Simulation summary

r2SCAN + T-matrix and Boltzmann transport gives a phosphorus atom occupying an indium lattice site (PIn) in indium gallium zinc oxide (R3m, #160) (modeled as ordered, q = +2 defects at 1E20/cm³, no phonon scattering by electrons or holes) (remark: this method missed its lab check on dopants that give free carriers; the defect's scattering is probably a little low; the real, disordered material conducts heat much less well) a mean phonon-defect scattering rate from the force-constant change alone (0.5 THz) of 0.021 ns⁻¹, a mean phonon-defect scattering rate from the force-constant change alone (1 THz) of 0.34 ns⁻¹, a mean phonon-defect scattering rate from the force-constant change alone (1.5 THz) of 1.9 ns⁻¹, a mean phonon-defect scattering rate from the force-constant change alone (2 THz) of 8.2 ns⁻¹, a mean phonon-defect scattering rate from the force-constant change alone (3 THz) of 84 ns⁻¹ and a mean phonon-defect scattering rate from the force-constant change alone (4 THz) of 89 ns⁻¹.

r2SCAN+rVV10 gives a surface O atom (bonded to H and Si, and to Zr of the adsorbate; level with the adsorbate-free surface's top heavy atom) beside intact adsorbed ZrI4 on hydroxylated α-cristobalite SiO₂(101) (single silanols, 4.9 OH/nm²) (adsorbed at an areal density of 0.61/nm²) a bond length O-H of 0.98 Å, a bond length O-Si of 1.67 Å and a bond length O-Zr (to the adsorbate) of 2.35 Å.